Calculated properties

gaseous Zn(O2CH)2, name: bis(formato)zinc | binary-encounter-Bethe (BEB) theory on G0W0 levels//ωB97X-D3(BJ) (remark: not checked against measurements) | total electron-impact ionization cross section at 100 eV 12.2 Å² | total electron-impact ionization cross section at 200 eV 11.1 Å² | total electron-impact ionization cross section at 500 eV 7.38 Å² | total electron-impact ionization cross section at 1000 eV 4.75 Å²
gaseous NiCl2(NMe3), name: dichloro(trimethylamine)nickel | binary-encounter-Bethe (BEB) theory on G0W0 levels//ωB97X-D3(BJ) (remark: not checked against measurements) | total electron-impact ionization cross section at 100 eV 20.3 Å² | total electron-impact ionization cross section at 200 eV 16.8 Å² | total electron-impact ionization cross section at 500 eV 10.3 Å² | total electron-impact ionization cross section at 1000 eV 6.38 Å²
gaseous CoH2, name: cobalt dihydride | binary-encounter-Bethe (BEB) theory on G0W0 levels//ωB97X-D3(BJ) (remark: not checked against measurements) | total electron-impact ionization cross section at 100 eV 4.69 Å² | total electron-impact ionization cross section at 200 eV 3.98 Å² | total electron-impact ionization cross section at 500 eV 2.59 Å² | total electron-impact ionization cross section at 1000 eV 1.67 Å²
gaseous SiHBr2I, name: dibromoiodosilane | binary-encounter-Bethe (BEB) theory on G0W0 levels//ωB97X-D3(BJ) (remark: not checked against measurements) | total electron-impact ionization cross section at 100 eV 15.7 Å² | total electron-impact ionization cross section at 200 eV 11.5 Å² | total electron-impact ionization cross section at 500 eV 6.33 Å² | total electron-impact ionization cross section at 1000 eV 3.74 Å²
gaseous AlCl3(NCMe), name: (acetonitrile)trichloroaluminium | binary-encounter-Bethe (BEB) theory on G0W0 levels//ωB97X-D3(BJ) (remark: not checked against measurements) | total electron-impact ionization cross section at 100 eV 18.6 Å² | total electron-impact ionization cross section at 200 eV 14.4 Å² | total electron-impact ionization cross section at 500 eV 8.24 Å² | total electron-impact ionization cross section at 1000 eV 4.94 Å²
gaseous Ge(SiMe3)Cl3, name: trichloro(trimethylsilyl)germane | binary-encounter-Bethe (BEB) theory on G0W0 levels//ωB97X-D3(BJ) (remark: not checked against measurements) | total electron-impact ionization cross section at 100 eV 25.0 Å² | total electron-impact ionization cross section at 200 eV 19.1 Å² | total electron-impact ionization cross section at 500 eV 10.8 Å² | total electron-impact ionization cross section at 1000 eV 6.48 Å²
gaseous SiCl3I, name: trichloroiodosilane | binary-encounter-Bethe (BEB) theory on G0W0 levels//ωB97X-D3(BJ) (remark: not checked against measurements) | total electron-impact ionization cross section at 100 eV 16.7 Å² | total electron-impact ionization cross section at 200 eV 12.6 Å² | total electron-impact ionization cross section at 500 eV 7.04 Å² | total electron-impact ionization cross section at 1000 eV 4.19 Å²
gaseous TaCpCl4, name: tetrachloro(cyclopentadienyl)tantalum | binary-encounter-Bethe (BEB) theory on G0W0 levels//ωB97X-D3(BJ) (remark: not checked against measurements) | total electron-impact ionization cross section at 100 eV 28.8 Å² | total electron-impact ionization cross section at 200 eV 22.4 Å² | total electron-impact ionization cross section at 500 eV 12.9 Å² | total electron-impact ionization cross section at 1000 eV 7.75 Å²
gaseous SnF2Cl, name: chlorodifluorotin | binary-encounter-Bethe (BEB) theory on G0W0 levels//ωB97X-D3(BJ) (remark: not checked against measurements) | total electron-impact ionization cross section at 100 eV 8.76 Å² | total electron-impact ionization cross section at 200 eV 7.28 Å² | total electron-impact ionization cross section at 500 eV 4.46 Å² | total electron-impact ionization cross section at 1000 eV 2.75 Å²
gaseous ZnCl2(NMe3), name: dichloro(trimethylamine)zinc | binary-encounter-Bethe (BEB) theory on G0W0 levels//ωB97X-D3(BJ) (remark: not checked against measurements) | total electron-impact ionization cross section at 100 eV 19.7 Å² | total electron-impact ionization cross section at 200 eV 16.1 Å² | total electron-impact ionization cross section at 500 eV 9.90 Å² | total electron-impact ionization cross section at 1000 eV 6.16 Å²
gaseous CoCl2, name: cobalt dichloride | binary-encounter-Bethe (BEB) theory on G0W0 levels//ωB97X-D3(BJ) (remark: not checked against measurements) | total electron-impact ionization cross section at 100 eV 9.55 Å² | total electron-impact ionization cross section at 200 eV 7.89 Å² | total electron-impact ionization cross section at 500 eV 4.89 Å² | total electron-impact ionization cross section at 1000 eV 3.05 Å²